{"formula": "anatase O2Ti", "case": "yttrium replacing titanium neighboring yttrium replacing titanium, charge -1, spin 1/2, about C1 symmetry, nucleus: Ti with 6 O at 1.80 to 2.25 Å, 2.25 Å from the atom with the most spin", "xc": "PBEsol on HSE06 geometries", "isotropic ⁴⁷Ti hyperfine coupling a [MHz]": 1.73, "axial ⁴⁷Ti hyperfine coupling b (A∥ = a + 2b) [MHz]": -0.06, "quadrupole coupling eQVzz/h of ⁴⁷Ti [MHz]": -33.7, "net spin on the atom (in its Voronoi cell) [electrons]": -0.011}
{"formula": "tetragonal O3SrTi", "sg": "I4/mcm", "case": "silver replacing titanium, charge -1, spin 1, about C1 symmetry, nucleus: Ti with 6 O at 1.84 to 2.06 Å, 3.9 Å from the atom with the most spin, mean of 3 alike", "xc": "PBEsol on HSE06 geometries", "remark": "hardly checked against measurements for such a metal; some of the distortion may be the host's own", "isotropic ⁴⁷Ti hyperfine coupling a [MHz]": -5.34, "axial ⁴⁷Ti hyperfine coupling b (A∥ = a + 2b) [MHz]": -1.08}
{"formula": "monoclinic O2Zr", "sg": "P21/c", "case": "titanium replacing zirconium neighboring an oxygen monovacancy, charge -1, spin 1/2, on the O site with 3 Zr at a mean 2.09 Å, about C1 symmetry, nucleus: Ti with 6 O at 2.04 to 2.40 Å, part of the defect and with the most spin", "xc": "DD-PBE0 on HSE06 geometries", "remark": "transition-metal guests' couplings missed their lab check; much of the isotropic part may be the PAW potential's error; the orbital term is left out, and may be large", "isotropic ⁴⁷Ti hyperfine coupling a [MHz]": 23.9}
{"formula": "wurtzite AlN", "sg": "P63mc", "case": "magnesium replacing aluminum neighboring titanium replacing aluminum, charge +1, spin 1/2, about Cs symmetry, nucleus: Ti with 4 N at 1.88 to 1.93 Å, part of the defect, 4.99 Å from the atom with the most spin", "xc": "DFT-HSE06", "remark": "transition-metal guests' couplings missed their lab check", "isotropic ⁴⁷Ti hyperfine coupling a [MHz]": -0.74, "axial ⁴⁷Ti hyperfine coupling b (A∥ = a + 2b) [MHz]": -0.12}
{"formula": "4H-CSi", "case": "antisite carbon on the silicon sublattice neighboring titanium replacing silicon, 4H polytype, charge -1, spin 1/2, on the quasi-cubic site of Si and the quasi-cubic site of Si, about C1 symmetry, nucleus: Ti with 4 C at 2.05 to 2.10 Å, part of the defect and with the most spin", "xc": "DFT-HSE06", "remark": "transition-metal guests' couplings missed their lab check; much of the isotropic part may be the PAW potential's error; the orbital term is left out, and may be large", "isotropic ⁴⁷Ti hyperfine coupling a [MHz]": 25.7}
{"formula": "monoclinic HfO2", "case": "nitrogen replacing oxygen neighboring titanium replacing hafnium, charge 0, spin 1/2, on the O site with 3 Hf at a mean 2.08 Å, about C1 symmetry, nucleus: Ti with 6 O at 1.87 to 2.29 Å and 1 N at 1.95 Å, part of the defect, 1.95 Å from the atom with the most spin", "xc": "DFT-HSE06", "remark": "transition-metal guests' couplings missed their lab check; this charge is never the stable one", "isotropic ⁴⁷Ti hyperfine coupling a [MHz]": 4.36, "axial ⁴⁷Ti hyperfine coupling b (A∥ = a + 2b) [MHz]": -0.39}